{"formula": "monoclinic K2HfBr2Cl4", "sg": "No. 12", "xc": "r2SCAN+rVV10", "energy above hull [meV/atom]": 6, "cohesive energy [eV/atom]": 4.01, "density [g/cm³]": 3.58, "formation energy with spin-orbit coupling [eV/atom]": -2.150}